DFT results

## Mg2LaZn2 (I4/mmm), (100) surface, 8.6 Å film
LDA results
vacuum work function: 3.49 eV

## Pt1 Rh2 V3 (P4/mmm, tetragonal), (110) surface, d<sub>slab</sub> = 7.6 Å
OFR2 results
vacuum work function: 4.69 eV